Calculated properties

At the HSE06 level, CsCuF3 in P4/mbm shows a largest atomic spin magnetic moment of 0.824 μB.

According to PBEsol, substitutional Sc on the Mo site (Sc$_{Mo}$) (5-fold site) in TlMo$_{2}$O$_{2}$Cl$_{7}$ in No. 2 (on 1 of 8 sublattice sites) (remark: doubtful: the result may have an error that comes from the set-up or the analysis) has a largest atomic spin magnetic moment of 0.387 μB.

According to HSE06, MnCr2O8 in P-3 has a largest atomic spin magnetic moment of 2.666 μB.

According to HSE06, MnFe$_{2}$F$_{8}$ (101) in No. 121 (8.7-Å-thick slab) (remark: not the ground state) has a largest atomic spin magnetic moment of 4.404 μB.

According to PBEsol, GdAlH6 in R-3m has a largest atomic spin magnetic moment of 6.765 μB.

According to HSE06, VO$_{2}$ (110) in No. 63 (4.7-Å-thick slab) has a largest atomic spin magnetic moment of 1.601 μB.

According to BLYP, ZrNbCo$_{4}$ in No. 216 (remark: doubtful) has a largest atomic spin magnetic moment of 0.003 μB.

According to r2SCAN+rVV10, Sc$_{2}$Mn$_{2}$Ga$_{2}$C (100) in No. 12 (13.0-Å-thick slab) has a largest atomic spin magnetic moment of 3.673 μB.

At the BEEF-vdW level, Ca$_{4}$Cu$_{3}$AgCo$_{2}$O$_{4}$S$_{4}$ in No. 21 (remark: doubtful) shows a largest atomic spin magnetic moment of 1.465 μB.

According to EV93, TlMnCl$_{3}$ in No. 62 has a largest atomic spin magnetic moment of 4.503 μB. When TlMnCl3 (phase not stated) is measured, the ordered moment is 4.7 μB (for Mn, 77 K).

According to HSE06, MnFe$_{2}$Ni$_{2}$ (0001) in No. 166 (4.0-Å-thick slab) has a largest atomic spin magnetic moment of 4.037 μB.

According to r2SCAN, K$_{2}$MnI$_{6}$ in No. 225 has a largest atomic spin magnetic moment of 3.749 μB.